DFT results

Within r2SCAN with HSE06 band edges, O vacancy in ScGeSbO6 [P42nm] (site 4c at 0.21 0.21 0.83, in the growth that favours it most) (remark: further charges may be stable) is found to have a defect formation enthalpy with the Fermi energy at midgap of 1.58 eV.

Within r²SCAN, the (110) surface of Heusler Pd₂ScSn [Fm-3m] (Pd2ScSn-terminated, with Pd2ScSn beneath) is found to have a surface energy γ of 1.21 J m-2.

Within HSE06, the point defect Fe_Ga in Bi₃GaS₆ [Cmc2₁] is found to have a (0/-1) CTL above the VBM of 1.26 eV and a (0/-1) CTL below the CBM of 0.88 eV.

N on O's site in Ca4Si2O7F2 [P21/c] (site 4e at 0.44 0.23 0.62) was studied in HSE06, where its (0/-1) CTL above the VBM equals 2.49 eV and its (0/-1) CTL below the CBM equals 3.97 eV.

Within DD-RSH-CAM, the point defect C_P in In₂P₄SnZn [I-42m] is found to have a (0/-1) CTL above the VBM of 0.03 eV and a (0/-1) CTL below the CBM of 1.49 eV.

Vacancy-assisted diffusion of substitutional ruthenium on tungsten sites in W [Im-3m] (bcc) was studied in r²SCAN, where its migration barrier in all three dimensions equals 1.86 eV, its highest solute-jump saddle-point energy E_sp equals 1.50 eV, its activation energy for diffusion (E_a) equals 5.03 eV, its vacancy formation energy (VFE) equals 3.67 eV and its binding energy of the solute-vacancy pair (positive when bound) equals 0.50 eV. In experiments on W (α, Im-3m), the activation energy of diffusion is 391.5 kJ/mol (for Ru, 1573 to 2298 K, interdiffusion at 5 at.% Ru, from highest temperatures).

Within HSE06, GeS₂Sn [P2₁/m] is found to have a calculated 1L band gap of 2.06 eV.

Within r2SCAN with HSE06 band edges, the point defect Mg_Cu in Al₂Cu₂S₃Se [C2] is found to have a zero-phonon line for hole capture in charge state -1 of 2.08 eV, an E_rel (h⁺ capture at q = -1) of 0.63 eV, a mean phonon energy of the q → q + 1 hole-capture transition with q = -1 of 32 meV, a classical barrier for nonradiative hole capture in charge state -1 of 0.83 eV, a PL peak position for radiative hole capture by the -1 charge state of 1.45 eV and a PL FWHM (300 K, hole capture, initial charge -1) of 0.45 eV.

Within r²SCAN, the (001) surface of Au₂GaIn [P2₁/m] (Ga-terminated, with Au beneath) is found to have a WF of 4.24 eV.

The point defect N_O in LuO₄Ta [I4₁/a] was studied in r2SCAN with HSE06 band edges (remark: further charges may be stable), where its (+3/+2) CTL above the VBM equals 0.95 eV, its (+3/+2) CTL below the CBM equals 5.06 eV, its (+2/-1) CTL above the VBM equals 1.87 eV and its (+2/-1) CTL below the CBM equals 4.14 eV.

The (100) surface of Y5Rh4Ir [P4/mmm] (ending in Rh4Ir over 5 Y) was studied in r²SCAN, where its WF equals 4.19 eV.

Within HSE06, the (001) surface of C₁₂H₁₂HoNaO₁₂ [C222₁] (O-terminated, with O and O beneath, from the bulk band edges) (remark: 4f levels left out) is found to have an E_vac − E_CBM of 3.87 eV.

The (201) surface of As₂SSe₂ [C2/m] (Se-terminated, with S beneath, from the bulk band edges) was studied in r2SCAN+rVV10, where its E_vac − E_CBM equals 4.59 eV.

Within r²SCAN, the (10-11) surface of RbScO2 [R-3m] (ending in half a plane of Rb over O, from the bulk band edges) is found to have an E_vac − E_VBM of 2.40 eV.

The (11-20) surface of BBaF₁₀P [P-62m] (terminated by 4 F, with 2 F, FP₂ and 2 F beneath, from the bulk band edges) was studied in r²SCAN, where its E_vac − E_VBM equals 10.80 eV.

The (10-10) surface of Ge₃Ir₆SiY [P-6m2] (terminated by half a plane of Ir, with 2 Ge beneath) was studied in r²SCAN, where its WF equals 4.68 eV.

Within r2SCAN+rVV10 with HSE06 band edges, the point defect Ni_Ga in AgAsGa₂Se₂ [I-4m2] is found to have a zero-phonon line (ZPL) for electron capture at q = 0 of 0.55 eV, a lattice relaxation energy for electron capture by the 0 charge state of 0.14 eV, an average phonon energy for electron capture in charge state 0 of 22 meV, a lower-bound estimate of the Huang–Rhys parameter S for electron trapping in charge state 0 of 6.5, a classical ΔE_b for nonradiative electron capture at charge 0 of 0.30 eV and a PL peak position for radiative electron capture by the 0 charge state of 0.41 eV.

The (100) surface of cubic perovskite Cl₃MnRb (terminated by half a plane of RbCl, with MnCl₂ beneath, from the bulk band edges) was studied in r2SCAN+U, where its E_vac − E_VBM equals 6.34 eV.

The (001) surface of PbSe [Cmcm] (PbSe-terminated, with PbSe beneath) was studied in r2SCAN+rVV10, where its surface energy γ equals 0.51 J m-2.

The (010) surface of B₄OsU [Cmmm] (U-terminated, with 2 B beneath) was studied in r²SCAN, where its Δz of surface U (positive away from the slab center) equals -0.02 angstrom.

The (100) surface of MoO₆Ta₂ [C2/m] (Mo-terminated, with O beneath, from the bulk band edges) was studied in r²SCAN, where its E_vac − E_CBM equals 3.63 eV.

Sr on Ag's site in Ag2HgSnTe2S2 [C2] (in the growth that favours it most) was studied in r2SCAN+rVV10 with HSE06 band edges, where its defect formation enthalpy with the Fermi energy at midgap equals 1.10 eV.

The (001) surface of AlCo₄Ga₃ [P4/mmm] (terminated by half a plane of Ga, with Co, Ga, Co and Al beneath) was studied in r²SCAN, where its sphere-integrated magnetisation of the outermost cobalt atoms equals 0.87 Bohr magnetons.

Within r²SCAN, NiCo5S8 [F-43m] is found to have a calculated E_g of 0.00 eV.